Simulation summary

orthorhombic TaW$_2$MnB$_4$ (Pmm2, #25) / r2SCAN / Ta 5d electron count per atom (filled states): 4.0 / band center ε_5d − E$_F$ of occupied Ta states: -4.01 eV / W 5d electron count per atom (filled states): 4.9 / band center ε_5d − E$_F$ of occupied W states: -4.00 eV / Mn 3d electron count per atom (filled states): 5.7 / band center ε_3d − E$_F$ of occupied Mn states: -2.96 eV
rhombohedral NaBa$_3$TaO$_6$ (R$\bar{3}$c, #167) / r2SCAN / Ba 5p electron count per atom (filled states): 5.9 / occupied Ba 5p band centre relative to the VBM: -10.56 eV / Ta 5d electron count per atom (filled states): 2.4 / occupied Ta 5d band centre relative to the VBM: -2.81 eV / O 2p electron count per atom (filled states): 5.2 / occupied O 2p band centre relative to the VBM: -1.37 eV